According to a fit to the RPA's screening (on r²SCAN's bands), Bi2Si3O9 in P63/m has a screening parameter μ of 1.34 Å⁻¹.

At the a fit to the RPA's screening (on r²SCAN's bands) level, anti-bixbyite Zn3N2 shows a screening parameter μ of 1.36 Å⁻¹.

According to a fit to the RPA's screening (on r²SCAN's bands), ordered Mg0.75Cd0.25S in P-43m has a screening parameter μ of 1.20 Å⁻¹.

At the a fit to the RPA's screening (on r²SCAN's bands) level, ZnCN2 in I-42d shows a screening parameter μ of 1.33 Å⁻¹.

At the a fit to the RPA's screening (on r²SCAN's bands) level, Rb2GeTe3O12 in R-3m shows a screening parameter μ of 1.37 Å⁻¹.

According to a fit to the RPA's screening (on r²SCAN's bands), ordered CdSiAs0.5P1.5 in C2 has a screening parameter μ of 1.23 Å⁻¹.

At the a fit to the RPA's screening (on r²SCAN's bands) level, C2N2 in Pbca shows a screening parameter μ of 1.30 Å⁻¹.

According to a fit to the RPA's screening (on r²SCAN's bands), potassium copper niobium selenide (K2CuNbSe4) in Fddd has a screening parameter μ of 1.18 Å⁻¹.

According to a fit to the RPA's screening (on r²SCAN's bands), Ge4SeS3 in P-1 has a screening parameter μ of 1.25 Å⁻¹.

According to a fit to the RPA's screening (on r²SCAN's bands), ordered Mg0.75Zn0.25S in P-43m has a screening parameter μ of 1.21 Å⁻¹.

According to a fit to the RPA's screening (on r²SCAN's bands), zinc-blende BeSe has a screening parameter μ of 1.27 Å⁻¹.

According to a fit to the RPA's screening (on r²SCAN's bands), lithium copper tantalum selenide (LiCu2TaSe4) in P-42m has a screening parameter μ of 1.19 Å⁻¹.